First-principles data

| formula | space group | theory | result |
|---|---|---|---|
| CsSrCrCl6 | P312 | r2SCAN+U+rVV10 | m* of holes parallel to the (001) plane 23 mₑ; c-axis hole mass m_h,c 18 mₑ |
| AgMg2WO6 | P21/c, No. 14 | DFT (r2SCAN) | effective hole mass parallel to b 2.8 mₑ; valence-band hole effective mass at an angle of 15° to a 17 mₑ; hole eff. mass (15° from ab-plane normal) 26 mₑ |
| Rb6I3Br2Cl | C2/m, No. 12 | r2SCAN+rVV10 | effective hole mass parallel to b 2.5 mₑ; hole effective mass m_h* at 22° to the [101] axis 3.3 mₑ; hole effective mass m_h* at 19° to the [10−1] axis 28 mₑ |
| C13H21ClO4 | P-1, No. 2 | r2SCAN+rVV10 | m_h* (2° from b) 7.6 mₑ; effective mass of holes at 14° to the c-axis 15 mₑ |
| potassium pentafluoromanganate(III) | C2/c, No. 15 | r2SCAN+U | c-axis hole mass m_h,c 1.8 mₑ |
| Cu4HfS4 | I-42m, No. 121 | DFT (r2SCAN) | m* of holes parallel to the (001) plane 2.1 mₑ; c-axis hole mass m_h,c 2.7 mₑ |
| C20H30Cl2O2P2Pt | P-1, No. 2 | r2SCAN+rVV10 | m*_h,a 4.2 mₑ |
| LiYbW2O8 | P2/c | DFT (r2SCAN) | c-axis hole mass m_h,c 7.7 mₑ; effective hole mass parallel to b 22 mₑ; hole effective mass along a* 28 mₑ |
| Li2CaOsO6 | P21/c, No. 14 | DFT (r2SCAN) | effective mass of holes at 12° to the c-axis 3.5 mₑ; effective hole mass parallel to b 5.5 mₑ; hole effective mass m_h* at 12° from the (100) normal 11 mₑ |
| Ba2WO5 | Pnma, No. 62 | DFT (r2SCAN) | effective hole mass parallel to b 4.0 mₑ; m*_h,a 6.9 mₑ; c-axis hole mass m_h,c 10 mₑ |
| Ba2NpO3N | Immm, No. 71 | DFT (r2SCAN) | effective hole mass parallel to b 1.4 mₑ; c-axis hole mass m_h,c 9.2 mₑ |
| C20H14Cl2 | P21/c | r2SCAN+rVV10 | c-axis hole mass m_h,c 1.2 mₑ; effective hole mass parallel to b 2.3 mₑ; hole effective mass along a* 21 mₑ |